Relaxed structures from a DFT study of interstitial H at the threading mixed (a+c) dislocation in AlN (P63mc)

They can include metastable forms and reference structures, such as a clean host or a free molecule. Learned potentials proposed many of the starting structures, and made any amorphous part.

The defect in the dipole's cell (Al336HN336, charge +3, net moment 2 μB), relaxed in r2SCAN:
673
Lattice="18.421 -18.8895 1.8583 18.7425 18.8895 -2.6399 0 0 9.9566" pbc="T T T"
N 21.317 8.986 -1.513
N 22.901 11.658 -1.524
N 16.699 11.762 -1.457
Al 27.496 7.228 -1.371
N 19.835 11.7 -1.412
N 21.575 14.376 -1.263
N 15.349 14.545 -1.33
Al 25.944 9.848 -1.235
Al 13.493 9.944 -1.162
N 18.509 14.416 -1.233
Al 24.435 7.211 -1.055
Al 26.067 4.588 -1.009
Al 15.109 7.206 -1.005
Al 22.877 9.872 -0.979
Al 24.467 12.515 -0.986
N 20.394 17.1 -0.959
Al 18.258 7.217 -0.882
Al 21.367 7.204 -0.898
Al 16.652 9.924 -0.938
Al 19.789 9.894 -0.88
Al 15.134 12.667 -0.917
N 17.314 17.172 -0.934
Al 16.833 4.518 -0.802
Al 19.955 4.522 -0.765
Al 23.034 4.523 -0.828
Al 18.311 12.594 -0.778
Al 21.414 12.567 -0.803
Al 31.383 1.255 -0.715
Al 24.83 1.854 -0.66
Al 27.873 2.026 -0.747
Al 34.493 0.988 -0.636
Al 18.675 1.822 -0.581
Al 21.758 1.823 -0.598
Al 17.07 15.344 -0.562
Al 20.105 15.285 -0.556
Al 29.555 -0.5 -0.519
Al 23.566 -0.875 -0.382
Al 26.626 -0.796 -0.386
N 31.881 4.647 -0.276
Al 18.93 18.022 -0.249
Al 9.437 0.454 -0.087
Al 33.442 3.711 -0.083
H 30.79 -3.831 0.007
Al 28.463 -3.447 0.044
N 7.098 4.417 -0.02
Al 6.547 0.782 0.053
Al 3.494 0.871 0.07
Al 13.184 -3.684 0.229
N 8.838 7.102 0.293
Al 5.431 3.544 0.388
N 29.079 4.551 0.438
N 10.408 9.923 0.441
Al 30.288 -6.203 0.506
N 10.382 4.273 0.471
N 27.467 7.224 0.508
Al 8.626 3.452 0.599
N 11.968 7.124 0.643
N 25.915 9.881 0.648
Al 11.777 -6.382 0.731
N 8.733 -4.682 0.698
Al 30.666 3.617 0.722
Al 7.195 6.214 0.695
N 7.186 -7.28 0.835
N 24.427 7.212 0.833
N 13.522 9.961 0.755
N 26.073 4.556 0.87
Al 29.049 6.369 0.926
N 15.125 7.199 0.908
N 22.859 9.89 0.912
N 24.426 12.557 0.899
Al 10.264 -9.029 1.007
Al 10.297 -3.897 1.045
N 32.684 -1.465 0.958
N 13.674 4.412 0.953
Al 10.366 6.132 1.034
N 18.27 7.214 1.022
N 21.37 7.204 0.997
N 16.664 9.934 0.969
N 19.783 9.909 1.019
N 15.164 12.699 0.992
N 27.912 1.939 1.14
N 16.852 4.499 1.106
N 19.975 4.51 1.135
N 23.051 4.511 1.065
Al 27.486 8.995 1.07
N 18.293 12.628 1.125
N 21.382 12.598 1.093
N 5.84 -4.577 1.208
N 31.325 1.582 1.194
N 24.864 1.825 1.241
Al 11.939 8.976 1.184
Al 8.757 -6.432 1.263
N 34.488 1.084 1.28
N 12.486 1.608 1.305
N 15.599 1.764 1.304
N 18.697 1.804 1.321
N 21.787 1.806 1.303
Al 25.991 6.346 1.343
N 20.034 15.322 1.343
N 16.935 15.366 1.334
Al 32.731 -3.188 1.44
N 29.574 -0.534 1.359
Al 27.623 3.729 1.439
Al 13.557 6.26 1.409
Al 24.417 8.988 1.397
Al 13.529 11.784 1.352
N 7.787 -1.99 1.518
N 20.518 -0.904 1.529
N 23.603 -0.897 1.518
N 26.67 -0.838 1.511
Al 12.155 3.444 1.523
Al 15.078 9.024 1.459
N 4.724 -1.839 1.619
N 11.303 -1.337 1.622
N 14.34 -0.997 1.616
N 17.43 -0.917 1.561
Al 16.715 6.317 1.596
Al 19.84 6.314 1.641
Al 22.931 6.31 1.561
Al 18.225 9.014 1.59
Al 21.337 8.991 1.569
Al 16.703 11.722 1.608
Al 22.92 11.651 1.565
N 18.864 18.055 1.645
N 22.324 -14.385 1.712
N 19.21 -14.336 1.732
N 19.239 -3.611 1.748
N 22.338 -3.614 1.727
Al 34.334 -0.72 1.661
Al 15.321 3.585 1.71
Al 24.613 3.636 1.662
Al 19.838 11.685 1.668
Al 7.409 -3.775 1.787
N 25.471 -3.589 1.789
Al 31.32 -0.465 1.783
N 9.408 0.486 1.771
Al 18.45 3.617 1.775
Al 21.547 3.615 1.76
N 33.377 3.816 1.801
Al 15.337 14.429 1.806
Al 21.56 14.353 1.823
N 16.161 -14.268 1.892
N 20.933 -11.683 1.871
N 24.08 -11.733 1.925
N 22.548 -9.017 1.928
N 20.936 -6.314 1.869
N 24.061 -6.318 1.903
N 16.173 -3.631 1.859
N 28.667 -3.461 1.949
N 6.558 0.817 1.941
Al 23.359 0.92 1.944
Al 26.441 0.988 1.899
Al 29.484 1.305 1.917
Al 18.476 14.387 1.856
Al 18.842 -17.975 1.959
N 17.836 -11.642 1.977
N 19.429 -8.989 1.957
N 25.694 -9.025 2.044
N 17.841 -6.307 1.959
Al 4.406 -3.648 2.003
Al 14.125 0.835 1.991
N 3.512 0.897 1.968
Al 17.194 0.9 1.984
Al 20.276 0.91 1.974
N 16.341 -8.981 2.135
N 27.213 -6.257 2.07
N 13.157 -3.76 2.093
Al 33.043 2.045 2.057
Al 17.308 17.129 2.148
Al 20.373 17.073 2.121
Al 20.736 -15.291 2.219
N 14.779 -6.343 2.189
Al 19.011 -1.799 2.203
Al 22.093 -1.798 2.18
Al 25.182 -1.764 2.193
Al 28.285 -1.637 2.194
Al 11.17 0.528 2.154
Al 17.675 -15.251 2.302
N 14.764 -11.615 2.258
Al 15.942 -1.822 2.274
Al 9.462 -1.466 2.319
Al 6.334 -1.014 2.283
Al 3.248 -0.921 2.348
N 5.454 3.573 2.295
Al 22.475 -12.611 2.422
N 30.412 -6.101 2.432
Al 17.741 -4.504 2.448
Al 20.808 -4.505 2.371
Al 23.922 -4.499 2.391
Al 12.901 -1.971 2.378
Al 19.378 -12.574 2.454
Al 20.983 -9.898 2.508
Al 24.102 -9.927 2.547
N 13.267 -8.976 2.465
Al 19.405 -7.196 2.521
Al 22.501 -7.21 2.486
Al 27.104 -4.416 2.524
N 8.637 3.442 2.485
N 30.369 3.863 2.499
Al 16.325 -12.526 2.649
Al 17.904 -9.873 2.621
Al 25.637 -7.196 2.584
N 11.723 -6.335 2.608
Al 14.727 -4.553 2.647
Al 8.181 1.605 2.634
N 7.223 6.228 2.602
N 11.731 -11.61 2.695
Al 27.242 -9.946 2.738
Al 16.349 -7.202 2.694
Al 5.109 1.748 2.658
Al 2.035 1.809 2.669
Al 28.784 -7.12 2.838
N 10.18 -3.641 2.805
Al 31.993 4.706 2.813
N 28.96 6.379 2.806
Al 14.844 -9.854 2.889
N 10.213 -8.998 2.886
Al 13.298 -12.498 3.049
Al 13.305 -7.209 3.025
Al 7.098 4.382 3.042
N 10.421 6.125 2.956
N 27.431 8.991 2.953
N 8.712 -6.34 3.143
Al 11.734 -4.549 3.131
Al 30.451 -4.3 3.08
N 32.252 -3.383 3.145
N 11.976 8.963 3.1
N 25.937 6.317 3.23
Al 11.795 -9.859 3.29
N 27.523 3.679 3.3
N 13.585 6.243 3.321
N 24.385 8.983 3.285
N 13.556 11.793 3.263
N 12.142 3.442 3.419
Al 8.805 7.086 3.353
N 15.096 9.024 3.37
Al 10.28 -7.252 3.485
N 34.249 -0.742 3.54
Al 29.03 4.679 3.531
N 16.711 6.304 3.502
N 19.818 6.3 3.542
N 22.895 6.289 3.456
N 18.222 9.018 3.493
N 21.32 8.99 3.465
Al 10.373 9.897 3.5
N 22.91 11.666 3.456
N 16.709 11.751 3.518
N 31.312 -0.498 3.637
N 15.299 3.563 3.617
N 24.554 3.595 3.555
Al 10.422 4.299 3.554
Al 27.482 7.256 3.609
N 19.837 11.704 3.567
N 7.337 -3.695 3.672
N 18.417 3.592 3.679
N 21.504 3.585 3.659
Al 11.95 7.125 3.704
Al 25.949 9.879 3.735
N 21.57 14.38 3.717
N 15.33 14.506 3.688
Al 8.927 -4.606 3.826
N 23.325 0.882 3.845
N 26.435 0.955 3.8
N 29.55 1.367 3.808
Al 13.499 9.938 3.82
N 18.479 14.424 3.755
N 18.85 -17.941 3.862
Al 7.239 -7.254 3.925
N 4.347 -3.603 3.895
N 14.096 0.801 3.888
N 17.158 0.867 3.883
N 20.237 0.877 3.874
N 33.017 2.053 3.928
Al 24.435 7.22 3.921
N 11.153 0.554 4.033
Al 13.657 4.454 4.014
Al 26.053 4.587 3.972
Al 15.112 7.203 3.975
Al 16.657 9.919 4.042
Al 22.881 9.878 3.998
Al 24.477 12.529 3.993
N 20.386 17.1 4.021
N 17.304 17.157 4.045
N 20.748 -15.267 4.121
N 18.968 -1.832 4.103
N 22.058 -1.83 4.081
N 25.16 -1.797 4.093
N 28.263 -1.679 4.088
Al 32.661 -1.597 4.056
Al 18.26 7.216 4.097
Al 21.368 7.206 4.08
Al 19.79 9.896 4.098
Al 15.143 12.64 4.074
N 17.666 -15.212 4.198
N 15.894 -1.859 4.173
N 9.395 -1.355 4.213
N 6.276 -0.966 4.184
N 3.187 -0.879 4.247
Al 27.879 2.047 4.243
Al 16.834 4.517 4.177
Al 19.955 4.522 4.213
Al 23.031 4.526 4.151
Al 18.308 12.597 4.202
Al 21.415 12.57 4.175
N 19.374 -12.556 4.35
N 22.486 -12.592 4.324
Al 5.85 -4.607 4.3
N 17.696 -4.531 4.342
N 20.778 -4.526 4.27
N 23.908 -4.518 4.296
N 12.874 -2.019 4.258
Al 24.835 1.854 4.32
N 20.977 -9.892 4.407
N 19.378 -7.205 4.416
N 22.494 -7.216 4.389
N 27.1 -4.443 4.438
Al 34.505 1.004 4.362
Al 31.412 1.252 4.361
Al 12.506 1.683 4.371
Al 15.588 1.795 4.376
Al 18.676 1.823 4.396
Al 21.761 1.823 4.38
Al 16.984 15.336 4.422
Al 20.085 15.285 4.422
N 16.302 -12.501 4.536
N 17.88 -9.867 4.512
N 24.113 -9.922 4.454
N 25.651 -7.206 4.496
N 14.664 -4.588 4.532
Al 29.571 -0.481 4.477
N 8.131 1.666 4.527
Al 17.386 -17.011 4.592
N 16.303 -7.212 4.582
Al 7.728 -2.037 4.606
Al 11.264 -1.223 4.642
Al 17.415 -0.89 4.639
Al 20.495 -0.886 4.606
Al 23.575 -0.877 4.596
Al 26.646 -0.803 4.591
N 1.984 1.846 4.567
N 5.066 1.791 4.557
N 27.271 -9.958 4.652
N 28.822 -7.147 4.745
Al 4.692 -1.869 4.697
Al 14.33 -0.947 4.694
N 31.86 4.661 4.673
Al 18.911 18.015 4.727
Al 19.253 -14.361 4.816
Al 22.347 -14.41 4.786
N 14.804 -9.845 4.774
Al 19.227 -3.592 4.827
Al 22.313 -3.597 4.8
N 13.253 -12.449 4.928
Al 20.95 -11.692 4.95
N 13.235 -7.223 4.907
Al 20.928 -6.301 4.947
Al 16.178 -3.604 4.942
Al 25.432 -3.565 4.851
Al 9.438 0.475 4.859
Al 33.419 3.714 4.894
Al 16.226 -14.288 4.993
Al 24.074 -11.744 4.993
Al 19.444 -8.984 5.038
Al 22.542 -9.014 5.002
Al 17.851 -6.291 5.042
Al 24.039 -6.306 4.976
N 11.621 -4.596 4.997
N 30.346 -4.308 4.956
Al 6.546 0.781 5.029
Al 3.495 0.87 5.048
N 7.093 4.42 4.957
Al 17.879 -11.649 5.063
Al 25.67 -9.029 5.111
Al 27.178 -6.254 5.138
Al 28.611 -3.464 5.06
N 11.739 -9.862 5.17
Al 16.378 -8.969 5.224
Al 13.204 -3.683 5.206
Al 14.805 -6.321 5.283
N 8.835 7.094 5.27
Al 14.839 -11.601 5.351
N 10.209 -7.26 5.36
Al 5.43 3.544 5.364
N 10.382 4.266 5.45
N 28.983 4.655 5.372
N 10.397 9.901 5.414
Al 30.343 -6.176 5.479
N 27.444 7.248 5.49
Al 13.315 -8.972 5.557
Al 8.618 3.452 5.57
N 11.966 7.117 5.622
N 25.9 9.879 5.622
Al 11.766 -6.344 5.699
N 8.841 -4.55 5.735
Al 7.191 6.212 5.672
N 13.517 9.952 5.738
Al 11.785 -11.595 5.798
N 7.206 -7.239 5.804
Al 30.557 3.902 5.755
N 24.417 7.212 5.808
N 32.641 -1.571 5.939
N 13.671 4.403 5.933
N 26.06 4.558 5.855
Al 29.021 6.419 5.921
N 15.124 7.195 5.888
N 16.662 9.933 5.95
N 22.854 9.891 5.891
N 24.419 12.561 5.882
Al 10.258 -9.003 5.983
Al 10.413 -3.557 6.003
N 23.046 4.51 6.044
Al 10.364 6.127 6.011
N 18.268 7.213 6.001
N 21.366 7.204 5.976
N 19.78 9.908 5.997
N 15.145 12.678 5.98
Al 32.285 -3.391 6.145
N 27.936 1.969 6.127
N 16.851 4.495 6.085
N 19.973 4.509 6.114
Al 27.471 9.006 6.054
N 18.285 12.623 6.104
N 21.376 12.599 6.071
Al 8.781 -6.365 6.223
N 5.852 -4.566 6.18
N 31.431 1.362 6.247
N 24.868 1.826 6.218
Al 11.934 8.969 6.161
N 29.551 -0.535 6.345
N 34.503 1.039 6.261
N 12.491 1.589 6.287
N 15.595 1.755 6.282
N 18.696 1.802 6.299
N 21.787 1.805 6.281
Al 25.978 6.351 6.322
Al 13.498 11.783 6.324
N 20.021 15.322 6.32
N 16.907 15.359 6.319
Al 27.625 3.762 6.428
Al 13.555 6.255 6.388
Al 15.074 9.023 6.436
Al 24.407 8.985 6.375
N 17.33 -16.987 6.486
N 7.765 -1.94 6.493
N 11.167 -1.57 6.527
N 17.417 -0.919 6.54
N 20.512 -0.904 6.507
N 23.597 -0.897 6.495
N 26.659 -0.837 6.485
Al 12.15 3.441 6.5
Al 22.926 6.309 6.541
Al 21.333 8.99 6.548
Al 22.911 11.651 6.544
N 4.716 -1.835 6.598
N 14.296 -1.01 6.604
Al 34.279 -0.787 6.62
Al 24.607 3.635 6.641
Al 16.713 6.315 6.575
Al 19.838 6.314 6.62
Al 18.221 9.014 6.568
Al 16.691 11.726 6.589
Al 19.832 11.684 6.645
N 18.853 18.052 6.623
N 22.322 -14.385 6.689
N 19.207 -14.335 6.711
N 19.234 -3.61 6.726
N 22.331 -3.614 6.703
N 9.427 0.525 6.735
Al 15.32 3.58 6.688
Al 21.545 3.614 6.739
Al 15.247 14.46 6.689
N 20.932 -11.684 6.849
N 20.935 -6.313 6.847
Al 7.404 -3.724 6.756
N 16.162 -3.635 6.836
N 25.453 -3.589 6.758
Al 31.307 -0.515 6.771
Al 18.449 3.615 6.754
N 33.392 3.785 6.761
Al 18.454 14.388 6.818
Al 21.546 14.354 6.799
Al 18.847 -17.972 6.941
N 16.152 -14.268 6.874
N 24.078 -11.734 6.902
N 19.43 -8.989 6.935
N 22.546 -9.018 6.905
N 17.84 -6.306 6.937
N 24.057 -6.32 6.881
N 6.562 0.824 6.923
N 3.513 0.896 6.947
Al 23.362 0.919 6.921
Al 26.458 0.995 6.866
Al 29.565 1.387 6.908
N 17.837 -11.643 6.954
N 25.69 -9.031 7.021
N 27.201 -6.269 7.047
Al 4.405 -3.646 6.982
N 28.616 -3.479 6.957
Al 14.127 0.828 6.981
Al 17.193 0.899 6.964
Al 20.275 0.909 6.952
Al 33.051 2.007 7.024
N 16.344 -8.983 7.114
N 13.139 -3.789 7.087
Al 11.175 0.553 7.133
Al 17.29 17.121 7.108
Al 20.366 17.072 7.095
Al 20.735 -15.291 7.197
N 14.77 -11.616 7.236
N 14.78 -6.35 7.167
Al 19.005 -1.8 7.181
Al 22.087 -1.798 7.157
Al 25.172 -1.763 7.167
Al 28.262 -1.629 7.167
Al 17.672 -15.248 7.286
Al 20.802 -4.504 7.348
Al 15.928 -1.827 7.253
Al 9.357 -1.307 7.278
Al 6.306 -1 7.274
Al 3.236 -0.921 7.327
N 5.454 3.576 7.272
Al 19.378 -12.574 7.433
Al 22.473 -12.612 7.4
N 13.275 -8.992 7.44
N 30.372 -6.185 7.376
Al 17.736 -4.504 7.427
Al 23.907 -4.499 7.365
Al 12.864 -2.005 7.363
Al 20.982 -9.899 7.487
Al 24.098 -9.93 7.525
Al 19.404 -7.196 7.499
Al 22.497 -7.211 7.464
Al 27.046 -4.429 7.491
N 8.634 3.45 7.461
N 30.445 3.676 7.518
Al 16.327 -12.529 7.63
Al 17.906 -9.875 7.6
Al 25.627 -7.205 7.56
N 11.725 -6.405 7.578
Al 14.726 -4.563 7.634
Al 8.178 1.627 7.62
Al 2.033 1.807 7.647
Al 5.107 1.754 7.636
N 7.221 6.229 7.581
N 11.729 -11.604 7.676
Al 27.236 -9.956 7.714
Al 16.351 -7.205 7.673
Al 28.768 -7.152 7.804
Al 30.24 -4.341 7.802
N 10.107 -3.843 7.778
Al 31.985 4.601 7.818
N 28.976 6.34 7.802
Al 14.85 -9.86 7.869
N 10.207 -9.01 7.864
N 10.419 6.126 7.934
N 27.433 8.972 7.937
Al 13.302 -12.48 8.035
Al 13.317 -7.236 8
N 32.107 -3.451 8.013
Al 7.095 4.387 8.022
N 8.689 -6.385 8.101
Al 11.743 -4.663 8.09
N 11.97 8.964 8.079
N 25.937 6.314 8.207
N 13.525 11.817 8.247
Al 11.796 -9.857 8.268
N 27.563 3.694 8.31
N 13.582 6.241 8.299
Al 8.803 7.085 8.333
N 15.091 9.03 8.347
N 24.378 8.969 8.265
N 12.136 3.435 8.394
N 22.894 6.285 8.436
Al 10.265 -7.273 8.464
N 34.219 -0.772 8.508
N 24.563 3.595 8.533
Al 10.422 4.303 8.534
Al 29.153 4.605 8.487
N 16.709 6.305 8.48
N 19.816 6.3 8.52
N 18.218 9.021 8.472
Al 10.361 9.889 8.481
N 7.285 -3.674 8.616
N 31.287 -0.544 8.65
N 15.297 3.56 8.594
N 21.505 3.584 8.638
N 18.416 3.591 8.657
Al 11.949 7.126 8.682
N 18.855 -17.947 8.84
Al 8.784 -4.689 8.817
N 23.32 0.883 8.823
N 26.42 0.955 8.768
N 29.513 1.307 8.792
Al 7.217 -7.273 8.909
N 4.329 -3.6 8.874
N 14.097 0.797 8.872
N 17.156 0.866 8.862
N 20.234 0.876 8.853
N 33.025 2.042 8.904
Al 32.631 -1.669 8.978
N 11.16 0.523 8.988
Al 13.654 4.451 8.992
N 20.749 -15.269 9.099
N 15.891 -1.864 9.147
N 18.965 -1.833 9.08
N 22.051 -1.83 9.059
N 25.145 -1.798 9.071
N 28.229 -1.688 9.07
N 17.671 -15.225 9.179
N 20.769 -4.528 9.248
N 12.858 -2.029 9.234
N 9.415 -1.399 9.172
N 6.281 -0.966 9.174
N 3.183 -0.878 9.226
N 19.373 -12.559 9.328
N 22.484 -12.593 9.303
Al 5.828 -4.601 9.282
N 17.689 -4.534 9.32
N 23.883 -4.522 9.271
N 20.974 -9.893 9.386
N 24.109 -9.925 9.432
N 19.374 -7.207 9.395
N 22.486 -7.22 9.367
N 27.014 -4.463 9.402
Al 12.501 1.674 9.358
Al 15.588 1.795 9.359
N 16.304 -12.512 9.514
N 17.878 -9.871 9.491
N 25.636 -7.217 9.473
N 14.654 -4.591 9.515
N 8.141 1.653 9.503
N 1.982 1.846 9.546
N 5.067 1.792 9.535
Al 17.382 -17.03 9.568
N 27.264 -9.965 9.631
N 16.3 -7.219 9.561
Al 7.726 -2.06 9.593
Al 17.412 -0.893 9.616
Al 20.49 -0.886 9.584
N 28.792 -7.168 9.727
N 30.035 -4.448 9.668
Al 4.688 -1.869 9.678
Al 11.28 -1.224 9.701
Al 14.329 -0.953 9.672
Al 19.253 -14.365 9.794
Al 22.346 -14.41 9.764
N 14.802 -9.867 9.755
Al 19.22 -3.594 9.806
Al 22.299 -3.597 9.78
Al 25.391 -3.567 9.837
N 13.255 -12.517 9.913
Al 20.948 -11.694 9.928
N 13.242 -7.242 9.885
Al 20.924 -6.302 9.926
Al 16.171 -3.607 9.924
Al 16.223 -14.303 9.962
Al 17.876 -11.654 10.042
Al 24.071 -11.744 9.972
Al 19.441 -8.986 10.017
Al 22.539 -9.015 9.981
Al 17.847 -6.294 10.021
Al 24.029 -6.309 9.954
N 11.621 -4.635 9.951
N 11.747 -9.886 10.149
Al 25.664 -9.033 10.09
Al 27.151 -6.262 10.116
Al 16.374 -8.978 10.204
Al 14.831 -11.63 10.331
N 10.212 -7.286 10.343
Al 14.805 -6.325 10.263
Al 13.318 -8.988 10.539
Al 11.8 -11.625 10.776
N 17.325 -16.996 11.464
